Computed values

When Pd_6 cluster adsorbed on a freestanding MoS2 monolayer with a top-side S vacancy concentration of 1/16 (most favorable lying-down configuration) is calculated with r2SCAN+rVV10 (remark: the flat form isn't level), the minimum Pd–Pd distance within the cluster is 2.67 Å, the d_min to surface S is 2.23 Å, the cluster net charge from Bader analysis is 0.29 e, the net Hirshfeld spin moment of the cluster is 0.0 μ_B and the adhesion energy of the cluster to the support, without cluster relaxation energy (positive = attractive) is 9.65 eV.

When a 4-atom Pd cluster on θ-TaN(0001), with a full layer of NH in the places of the next N (lowest heaped or upright form) is calculated with DFT (PBEsol) (remark: an idealized termination), the minimum Pd–Pd distance within the cluster is 2.54 Å, the d_min to surface H is 2.11 Å, the cluster net charge from Bader analysis is -0.01 e, the net Hirshfeld spin moment of the cluster is 0.6 μ_B and the adhesion energy of the cluster to the support, without cluster relaxation energy (positive = attractive) is 1.74 eV.

We ran r2SCAN+rVV10 on the TaC(100)-supported Pd_3 cluster (bare support) (most favorable lying-down configuration) and found that its minimum Pd–Pd distance within the cluster is 2.71 Å, its d_min to surface C is 1.99 Å, its cluster net charge from Bader analysis is -0.87 e, its net Hirshfeld spin moment of the cluster is 0.0 μ_B and its adhesion energy of the cluster to the support, without cluster relaxation energy (positive = attractive) is 9.10 eV.

We ran r2SCAN+rVV10 on the TiC(100)-supported Pd_5 cluster (bare support) (most favorable lying-down configuration) and found that its minimum Pd–Pd distance within the cluster is 2.74 Å, its d_min to surface C is 1.97 Å, its cluster net charge from Bader analysis is -0.91 e, its net Hirshfeld spin moment of the cluster is 0.0 μ_B and its adhesion energy of the cluster to the support, without cluster relaxation energy (positive = attractive) is 13.13 eV.

When a 2-atom Pd cluster on bare GaAs(110) (lowest flat-lying form) is calculated with r2SCAN+rVV10 (remark: an atom lies within the surface), the minimum Pd–Pd distance within the cluster is 2.84 Å, the d_min to surface Ga is 2.41 Å, the cluster net charge from Bader analysis is -0.62 e, the net Hirshfeld spin moment of the cluster is 0.0 μ_B and the adhesion energy of the cluster to the support, without cluster relaxation energy (positive = attractive) is 6.49 eV.

We ran r2SCAN+rVV10 on the ZrN(100)-supported Pd_6 cluster (bare support) (most stable 3D or vertical isomer) and found that its minimum Pd–Pd distance within the cluster is 2.64 Å, its d_min to surface N is 2.09 Å, its cluster net charge from Bader analysis is -2.14 e, its net Hirshfeld spin moment of the cluster is 0.0 μ_B and its adhesion energy of the cluster to the support, without cluster relaxation energy (positive = attractive) is 13.54 eV.